{"formula": "GeSiON2", "sg": "P21", "case": "at 600 K", "xc": "r2SCAN", "50% thermal conductivity accumulation frequency at 100 nm grain size [1/cm]": 115, "90% thermal conductivity accumulation frequency at 100 nm grain size [1/cm]": 245}
{"formula": "rhombohedral Sr2LaBiO6", "sg": "R-3", "case": "n-type conduction", "xc": "r2SCAN+SOC", "Seebeck coefficient at 900 K and a carrier concentration of 1e+18 cm⁻³ [μV K⁻¹]": -699, "Seebeck coefficient at 900 K and a carrier concentration of 1e+19 cm⁻³ [μV K⁻¹]": -501, "Seebeck coefficient at 900 K and a carrier concentration of 1e+20 cm⁻³ [μV K⁻¹]": -306, "Seebeck coefficient at 900 K and a carrier concentration of 1e+21 cm⁻³ [μV K⁻¹]": -130}
{"formula": "Li2CaGeO4", "sg": "I-42m", "xc": "r2SCAN", "highest polar longitudinal optical phonon frequency [1/cm]": 819}
{"formula": "orthorhombic Ca5Al2Si2N8", "sg": "Pbcn", "case": "at T = 300 K", "xc": "r2SCAN", "median MFP of heat-carrying phonons [nm]": 35, "median group speed of heat-conducting phonon modes [km s⁻¹]": 4.5, "median phonon lifetime (heat-carrying modes) [ps]": 7.3}
{"formula": "Rb2Hg3Te4", "sg": "Pbcn", "xc": "r2SCAN+rVV10", "distance to the convex hull [meV/atom]": 0.0, "cohesive energy E_c [eV per atom]": 2.15, "mass per unit volume [g/cc]": 6.64, "SOC-corrected formation energy [eV per atom]": -0.610}
{"formula": "monoclinic Ni5O6", "sg": "C2/m", "xc": "r2SCAN+U and HSE06", "high-frequency dielectric constant ε_∞": 6.57, "lattice contribution to the static dielectric constant": 5.44, "refractive index": 2.56, "linear birefringence": 0.347, "reflectivity below the band gap": 0.192, "electronic polarisability [Å³ per formula unit]": 16.4}
{"formula": "Bi6SnSe10", "sg": "R-3m", "xc": "r2SCAN+rVV10", "u_rms,∥c(Bi, 298 K) [angstrom]": 0.131, "rms thermal displacement of Bi atoms normal to the c axis at 298 K [angstrom]": 0.103, "u_rms,∥c(Sn, 298 K) [angstrom]": 0.138, "rms thermal displacement of Sn atoms normal to the c axis at 298 K [angstrom]": 0.111, "u_rms,∥c(Se, 298 K) [angstrom]": 0.117, "rms thermal displacement of Se atoms normal to the c axis at 298 K [angstrom]": 0.099}
{"formula": "tetragonal HoAgSe2", "sg": "I41md", "xc": "r2SCAN", "ordinary refractive index": 2.867, "index of refraction for c-polarized light": 2.710}